amorphous InGaZnO₄, O atom (bonded to 2 In and 1 Ga; 2.90 Å from the defect) at interstitial H (charge -1; as H on metal; nearest metals In at 1.8 Å, In at 2.0 Å, Ga at 3.0 Å, Ga at 3.0 Å and In at 3.1 Å) by r2SCAN (remark: such values missed their lab check; a learned potential made the glass; usually not the lowest form at this charge; includes a lasting rearrangement of the glass) => oxygen-17 quadrupolar coupling C_Q 4.95 MHz, asymmetry parameter η of the electric field gradient tensor 0.24
amorphous SiO₂ film surface with an areal OH density of 4.1/nm², reaction Ru(C6H6)(chd) → Ru(C6H6)* + chd (Ru(C6H6)(chd) = (benzene)(1,3-cyclohexadiene)ruthenium) at a full inhibitor layer of bis(dimethylamino)dimethylsilane (bound by SiMe2(NMe2)2 + H* → SiC4H12N* + C2H7N; 2.1 per nm²), surface cell area 1.45 nm², p = 10 Pa by transition-state theory on ωB97M-V//r2SCAN+rVV10 (remark: not checked against measurements; from a constrained structure, not a true saddle; includes a rearrangement of the surface; one patch of a glass that a learned potential made; the constraint may raise the top; the products lie above the transition state; the slab has a lower form; with estimated vibrations) => log10 of the net rate per site in s⁻¹ at 150 °C, for this reaction in the absence of competing ones -34.4, log10 of the net rate per site in s⁻¹ at 250 °C, for this reaction in the absence of competing ones -27.1, log10 of the net rate per site in s⁻¹ at 350 °C, for this reaction in the absence of competing ones -22.3